Calculated properties

B replacing Si near the interface of Si₄O₅N₂ on Si(001), 1.5 Å into the amorphous Si4O5N2 from interface 2, at a site bonded to 1 N + 3 O, Fermi level at the VBM of Si, against α-rhombohedral B and Si by HISS (remark: one site in one model; not checked against measurements) → formation energy of the -1 charge state 2.90 eV
the aqueous oxidation of the Si-Si bond of Si(OH)3-SiH2PH2 (a cluster model of phosphorus-doped silicon) by H2O2, 3 further explicit waters, etchant at 1 mol/L, multistep oxidation by ωB97M-V/SMD//B3LYP-D4 (remark: this method missed its lab check) → Eel(product complex) − Eel(separated reactants) -599.1 kJ/mol
Ru (Fm-3m), in compression along [111], other stresses relaxed by DFT-r2SCAN (remark: past the first instability in r2SCAN) → lateral strain in the [11̄0] direction at 16% axial compression 7.6 %
cubic Y₂O₃, Oᵢ-Ge(Y) complex, q = +1, 6-fold coordinated Y site, host Y–O bond lengths 2.25–2.33 Å by DFT-r2SCAN (remark: such values missed their lab check) → initial-state ΔBE(O 1s) vs. defect-free crystal (single atom at r = 2.7 Å from defect center) -0.28 eV, initial-state ΔBE(O 1s) vs. defect-free crystal (single atom at r = 3.6 Å from defect center) 0.23 eV, O 1s binding-energy shift from the defect-free crystal in the initial-state approximation (average of 2 atoms 3.9 Å from the defect center) 0.15 eV